compound; space group; theory; enthalpy of formation [eV/atom]
Li4IrO4; I4/m; r2SCAN; -1.68
CrPdAl3; P3m1; r2SCAN; -0.37
FeGaB; Cmmm; r2SCAN; -0.15
CsCu2F6; I41/amd; r2SCAN+rVV10; -2.17
Sr3Al3TaSi2O14; P321; r2SCAN; -3.33
Ni5SbSe2; I4/mmm; r2SCAN; -0.25
Ac2MgTiO6; R-3; r2SCAN; -3.57
InAlO3; P63/mmc; HSE06; -2.36